## BiSbSeTe2 (space group Pm), sheet, 2 layers
DFT-r2SCAN results
remark: doubtful
directionally averaged hole effective mass (harmonic mean): 1.865 m_e